First-principles data

Within r2SCAN meta-GGA, a (011) slab of La3B2N4 in Immm (outermost layer La, subsurface N and, on the other side, outermost layer N, subsurface La) is found to have a surface energy averaged over both terminations of 1.46 J m⁻² and a mean tensile surface stress τ (in-plane average) of -0.5 N/m.

A dilute Sb solute in W2C in Pbcn was studied in r2SCAN meta-GGA (remark: it replaces W; with a chemical potential of 0.0 eV for the replaced atom), where its solution energy relative to the elemental solute equals 4.85 eV.

Within r2SCAN+rVV10 with HSE06 band edges, I at the Te position (ITe) in Bi2Te3 in C2/m (site 4i at 0.43 0 0.14, in the growth that favours it most) is found to have a ΔEf(q = +1) with the Fermi energy at the VBM of 0.31 eV, a ΔEf(q = 0) with the Fermi energy at the VBM of 0.85 eV and a ΔEf(q = -1) with the Fermi energy at the VBM of 1.85 eV.

Within r2SCAN meta-GGA, a (103) slab of Pd2YbGe2 in I4/mmm (outermost layer Pd, subsurface Ge) is found to have a specific surface energy of 0.96 J m⁻².

Within r2SCAN with HSE06 band edges, P at the Si position (PSi) in Ga2ZnSiAs4 in I-42m is found to have a number of unpaired spins in charge state +1 of 0.00, a number of unpaired spins in charge state 0 of 1 and a number of unpaired spins in charge state -1 of 0.00.

Within PBE0, the La–Y complex (LaZr–YZr) in ZrHfO4 in Pc (an ordered alloy) is found to have a binding energy ((La_Zr–Y_Zr)^0 formed from La_Zr^0 + Y_Zr^0, energy cost of separating the pair) of 0.67 eV and a binding energy ((La_Zr–Y_Zr)^2- formed from La_Zr^- + Y_Zr^-, energy cost of separating the pair) of -0.15 eV.

A (201) slab of K2Te3 in Pnma (outermost layer 2 Te, subsurface Te) was studied in r2SCAN+rVV10, where its displacement of surface tellurium atoms away from the middle of the slab equals -0.09 Å.

A Zn-on-N antisite (ZnN) in TaZn2N3 in Cmc21 (site 4a at 0 0.35 0.86) was studied in r2SCAN with HSE06 band edges (remark: further charges may be stable), where its charge-state transition level (0/-) referenced to the VBM equals 2.56 eV, its charge-state transition level (0/-) under the CBM equals 0.93 eV, its charge-state transition level (-/2-) referenced to the VBM equals 3.28 eV and its charge-state transition level (-/2-) under the CBM equals 0.22 eV.

A randomly substituted solid solution of Zn(AlxGa1−x)2O4 (x = 0.875) in Fd-3m was studied in HSE06 hybrid DFT, where its calculated Eg equals 5.76 eV.

A (110) slab of MgCa3Te4 in P4/mmm (outermost layer MgCa3Te4, subsurface MgCa3Te4) was studied in r2SCAN+rVV10, where its specific surface energy equals 0.41 J m⁻².

A (011) slab of ScCuBaTe3 in Cmcm (outermost layer Cu, subsurface 2 Te) was studied in r2SCAN+rVV10, where its displacement of surface copper atoms away from the middle of the slab equals -0.76 Å.

A (10-2) slab of SnSrSiO5 in C2/c (outermost layer 2 O, subsurface SrSnSiO, from the bulk band edges) was studied in r2SCAN meta-GGA, where its VBM depth below vacuum equals 6.89 eV.